At the PET-OMat-S (machine-learned potential) level, HfNiSi in F-43m (at 8 GPa) shows a lowest optical phonon at the zone centre (negative if imaginary) of 259.2 cm⁻¹, a mean lattice thermal conductivity at 300 K of 44.07 W/(m K) and a mean lattice thermal conductivity at 300 K with a single isotope of each element of 44.94 W/(m K).
At the HSE06@PBE level, Ga$_{2}$InN$_{3}$ in I$\bar{4}$m2 shows a theoretical band gap of 1.8 eV.